DFT results

two-atom system of uncharged C and Mo in free space, lowest state identified, spin-unrestricted SCF; scalar-relativistic ωB97M-V (remark: unlike r2SCAN's); N↑ − N↓ at 0.7 Å separation 0.00
an isolated pair of neutral Li and Ir atoms, lowest electronic state found, spin-unrestricted; scalar-relativistic MP2 (remark: unlike r2SCAN's); N↑ − N↓ at 1.3 Å separation 0.00